an N vacancy near the interface of Si3N4 on the polar faces of GaN, 1.8 Å into the amorphous Si3N4 from interface 2, the N face, (000-1), of GaN against Si3N4, at a site bonded to 3 Si / HSE06 hybrid DFT (remark: one site in one model; this method missed its lab check; includes rebonding) / mass-weighted displacement ΔQ between the charge states (+1/-1): 8.9 amu^½ Å
hafnon (HfSiO4), Ge at the Hf position, total spin moment of 1 μB in the -1 charge state and 0 μB in the -2 charge state / HISS (remark: one charge is never the lowest (negative U)) / mass-weighted displacement ΔQ between the charge states (-1/-2): 3.61 amu^½ Å / largest displacement of an atom between the charge states (-1/-2): 0.29 Å
m-HfO2, H interstitial complexed with a missing O atom, O sublattice position coordinated by 3 Hf atoms, mean separation 2.08 Å, total spin magnetization 0 μB (charge state +1), 1 μB (charge state 0) / DD-r²SCAN (remark: one charge is never the lowest (negative U)) / mass-weighted displacement ΔQ between the charge states (+1/0): 2.43 amu^½ Å / largest displacement of an atom between the charge states (+1/0): 0.14 Å
cassiterite (SnO2), Pd at the Sn position, total spin moment of 1 μB in the +1 charge state and 0 μB in the 0 charge state / DD-r²SCAN / mass-weighted displacement ΔQ between the charge states (+1/0): 2.71 amu^½ Å / largest displacement of an atom between the charge states (+1/0): 0.14 Å
H interstitial near the Si3N4–Si(111) interface, 2.4 Å deep in the Si from interface 2, bonds to 1 Si at charge +1 vs. 1 Si at charge -1 / HSE06 hybrid DFT (remark: one site in one model; one charge is only metastable; this method missed its lab check; includes rebonding) / mass-weighted displacement ΔQ between the charge states (+1/-1): 6.4 amu^½ Å
hexagonal La2O3 [P-3m1], Hf on La's site, net spin 1 μB at charge 0 and 0 μB at charge -1, in a metastable form at charge 0 / HISS (remark: one charge is never the lowest (negative U)) / mass-weighted displacement ΔQ between the charge states (0/-1): 2.53 amu^½ Å / largest displacement of an atom between the charge states (0/-1): 0.09 Å
alpha-GaN, missing N atom complexed with Fe at the Ga position, spin state with total moment 5 μB for defect charge +3 and 4 μB for defect charge +2, metastable form of the defect at charge +3 / HSE06 hybrid DFT (remark: one charge would lose its carrier to a band) / mass-weighted displacement ΔQ between the charge states (+3/+2): 1.82 amu^½ Å / largest displacement of an atom between the charge states (+3/+2): 0.11 Å
rutile (TiO2), Ir at the Ti position, total spin moment of 2 μB in the +1 charge state and 1 μB in the 0 charge state / r2SCAN meta-GGA (remark: depends on the cell's size) / mass-weighted displacement ΔQ between the charge states (+1/0): 1.47 amu^½ Å / largest displacement of an atom between the charge states (+1/0): 0.07 Å
interstitial C atom in the vicinity of the a-HfO2/a-InGaZn4O7 interface, 4.5 Å into the amorphous InGaZn4O7 from interface 2, bonded to 3 O at charge +4, bonded to 1 Ga + 2 O at charge +2 / HSE06 hybrid DFT (remark: one site in one model; a metastable level; the glass itself may hold the carrier; includes a wider rearrangement of the stack; the defect moves or rebonds away from this site; not converged with the cell's size; this method missed its lab check; includes rebonding) / mass-weighted displacement ΔQ between the charge states (+3/+2): 22.4 amu^½ Å
alpha-Al2O3 [R-3c], Ta on Al's site, net spin 2 μB at charge 0 and 3 μB at charge -1 / r2SCAN meta-GGA / mass-weighted displacement ΔQ between the charge states (0/-1): 1.02 amu^½ Å / largest displacement of an atom between the charge states (0/-1): 0.07 Å
near-interface interstitial H atom in the pseudomorphic In0.5Ga0.5P-on-GaAs(001) stack, distance 5.3 Å into In0.5Ga0.5P from interface 1, bonding: 1 P at q = +1, 1 Ga at q = -1 / HSE06 hybrid DFT (remark: one site in one model; its depth differs with its charge; this method missed its lab check; includes rebonding) / mass-weighted displacement ΔQ between the charge states (+1/-1): 10.5 amu^½ Å
quartz (SiO2) [P3221], Na interstitial complexed with Ge at the Si position, spin state with total moment 0 μB for defect charge +1 and 1 μB for defect charge 0, metastable form of the defect at charge +1 / DD-r²SCAN (remark: one charge is never the lowest (negative U)) / mass-weighted displacement ΔQ between the charge states (+1/0): 8.23 amu^½ Å / largest displacement of an atom between the charge states (+1/0): 0.84 Å
MgO [Fm-3m], Ga on Mg's site, net spin 0 μB at charge +1 and 1 μB at charge 0 / HSE06 hybrid DFT (remark: one charge is never the lowest (negative U)) / mass-weighted displacement ΔQ between the charge states (+1/0): 1.60 amu^½ Å / largest displacement of an atom between the charge states (+1/0): 0.16 Å
ZrHfO4 [Pc], Sc at the Hf position, total spin moment of 2 μB in the +1 charge state and 1 μB in the 0 charge state / DD-r²SCAN (remark: the same atoms are lower as another defect) / mass-weighted displacement ΔQ between the charge states (+1/0): 2.62 amu^½ Å / largest displacement of an atom between the charge states (+1/0): 0.18 Å
wurtzite AlN, missing N atom complexed with Be at the Al position, total spin moment of 0 μB in the +2 charge state and 1 μB in the +1 charge state / HSE06 hybrid DFT / mass-weighted displacement ΔQ between the charge states (+2/+1): 3.02 amu^½ Å / largest displacement of an atom between the charge states (+2/+1): 0.38 Å
V_S near the a-Al2O3/1L-MoS2 interface, 1.5 Å into monolayer MoS2 from interface 2, site bonded to 3 Mo / HSE06+D3(BJ) (remark: one site in one model; a nearby site is lower; a lower state of another sort isn't counted; a broken-symmetry spin state; this method missed its lab check; includes rebonding) / mass-weighted displacement ΔQ between the charge states (0/-1): 3.9 amu^½ Å
bixbyite In2O3 [Ia-3], interstitial F, net spin 2 μB at charge +1 and 1 μB at charge 0 / DD-r²SCAN (remark: the same atoms are lower as another defect) / mass-weighted displacement ΔQ between the charge states (+1/0): 3.22 amu^½ Å / largest displacement of an atom between the charge states (+1/0): 0.19 Å
beta-Ga2O3 [C2/m], missing O atom complexed with Ca at the Ga position, with the Ga site 4-coordinated by O (⟨d⟩ = 1.84 Å) and the O site 3-coordinated by Ga (⟨d⟩ = 1.91 Å), net spin moment 1 μ_B at q = +2, 0 μ_B at q = +1, q = +1 metastable / HISS / mass-weighted displacement ΔQ between the charge states (+2/+1): 3.01 amu^½ Å / largest displacement of an atom between the charge states (+2/+1): 0.24 Å
zincblende CdTe [F-43m], Cr at the Cd position, total spin moment of 4 μB in the 0 charge state and 5 μB in the -1 charge state / HISS / mass-weighted displacement ΔQ between the charge states (0/-1): 4.09 amu^½ Å / largest displacement of an atom between the charge states (0/-1): 0.11 Å
interstitial N atom in the vicinity of the a-Al2O3/a-InGaZnO4 interface, 1.1 Å into the amorphous InGaZnO4 from interface 1, bonded to 1 Ga + 2 O at charge +3, bonded to 1 Al + 1 Ga + 1 O + 1 Zn at charge -1 / HSE06 hybrid DFT (remark: one site in one model; a metastable level; the glass itself may hold the carrier; not converged with the cell's size; this method missed its lab check; includes rebonding) / mass-weighted displacement ΔQ between the charge states (+3/+2): 22.2 amu^½ Å
V_O near the a-HfO2/1L-MoS2 interface, d = 6.1 Å from interface 2 into a-HfO2, local coordination 3 × Hf / HSE06+D3(BJ) (remark: one site in one model; one charge is only metastable; not converged with the cell's size; a lower structure may be missing; this method missed its lab check; includes rebonding) / mass-weighted displacement ΔQ between the charge states (+2/0): 20.7 amu^½ Å
beta-Si3N4 [P63/m], H interstitial complexed with a missing N atom, 3-fold Si-coordinated N site, mean distance 1.74 Å, total magnetic moment 1 μB for q = -1 and 0 μB for q = -2, metastable configuration for q = -2 / DD-r²SCAN (remark: one charge is never the lowest (negative U)) / mass-weighted displacement ΔQ between the charge states (-1/-2): 1.71 amu^½ Å / largest displacement of an atom between the charge states (-1/-2): 0.18 Å
rutile GeO2, N at the O position, spin state with total moment 1 μB for defect charge +2 and 0 μB for defect charge +1, metastable form of the defect at charge +2 / HISS (remark: one charge is never the lowest (negative U)) / mass-weighted displacement ΔQ between the charge states (+2/+1): 3.35 amu^½ Å / largest displacement of an atom between the charge states (+2/+1): 0.41 Å
diamond cubic Si, Si self-interstitial complexed with an Au substitutional, spin state with total moment 1 μB for defect charge 0 and 0 μB for defect charge -1, metastable form of the defect at charge -1 / r2SCAN meta-GGA (remark: it has rearranged away from the named sites; one charge is never the lowest (negative U); one charge would lose its carrier to a band) / mass-weighted displacement ΔQ between the charge states (0/-1): 0.23 amu^½ Å / largest displacement of an atom between the charge states (0/-1): 0.01 Å